Within r2SCAN, Bi2O6S (#15) is found to have a calculated band gap of 3.34 eV.

A (101) thin film of AlHf5Pb2 (about 7 Å thick, with Sn for the outermost Pb) was studied in r2SCAN, where its calculated band gap equals 0.00 eV.

A two-dimensional crystal of Ga2I6Sn (#146) (4 layers) was studied in rVV10, where its calculated min. direct gap equals 1.685 eV.

The neutral tin vacancy (V_Sn) (site 1 of 3) in Se5Sn5Te (#2) (33-atom cell, from the pure elements) was studied in HSE06 (remark: doubtful: it includes the strain energy of another functional's geometry), where its defect formation energy equals 0.46 eV.

Within PET-OMat-S (machine-learned potential), a (010)-oriented titanium monosilicide surface (#63) (9.3 Å film) is found to have a surface energy per unit area of 1.69 J/m^2.

Within MACE-MPA-0 (machine-learned potential), the (010) surface of TaRhP (Pnma) (7.5 Å film) is found to have a surface energy per unit area of 1.94 J/m^2.

Within r²SCAN+D3(BJ), Al2Ga4S5Se (#8) is found to have a hole effective mass mh* harmonically averaged over directions of 0.501 m_0.

Within HSE12, a (100)-oriented barium zinc oxide surface (#33) (12.6 Å film) is found to have a calculated band gap of 3.14 eV.

Bromine substituting for sulfur (Br_S) in zinc-blende beryllium sulphide (6.25% Br) was studied in r2SCAN (remark: doubtful), where its net μ_spin per cell equals 0.111 μB and its highest spin magnetic moment among all atomic sites equals 0.003 μB.

Within PBEsol+D3(BJ), a (010) thin film of silver aluminium telluride (about 9 Å thick ({110} on the underlying cubic axes), with Se for the outermost Te) is found to have a VBM depth below vacuum of 5.45 eV.

Within HSE06, the (0001) surface of Mg3V2O8 (R-3m) (9.1 Å film) is found to have a calculated band gap of 3.03 eV. In experiments on bulk Mg3V2O8 (Cmce), the optical gap is 3.85 eV (fundamental absorption boundary, optical absorption).

Within HSE06, nickel substituting for lead (Ni_Pb) in clausthalite (lead(II) selenide) (1 in 16) is found to have a calculated max. energy gap near EF of 0.849 eV, a calculated highest occupied to lowest unoccupied eigenvalue gap of 0.849 eV, a net μ_spin per cell of 2 μB and a highest spin magnetic moment among all atomic sites of 1.569 μB. Measurements on undoped PbSe (cubic, Fm-3m) find a band gap of 0.27 eV (300 K).

Zr2SOH2Br2 (Pm) was studied in HSE06+D3, where its hole effective mass mh* harmonically averaged over directions equals 0.915 m_0 and its enthalpy of mixing ΔH_mix from the R3m end members ZrSHBr and ZrOHBr equals 6.957 meV per atom.

Within r2SCAN, Sr2Au3Sn4Ge (C222) is found to have an a-axis lattice constant of 6.699 Å, a unit-cell parameter b of 6.709 Å and a c-axis lattice parameter of 11.32 Å.

a (10-10)-oriented CaO3Sr2 surface (#164) (9.2 Å film) was studied in optB86b-vdW (remark: doubtful: it includes the strain energy of another functional's geometry), where its surface energy per unit area equals 1.79 J/m^2.

a (10-11)-oriented FeRh4Si2 surface (#166) (3.5 Å film) was studied in HSE06, where its work function equals 4.48 eV.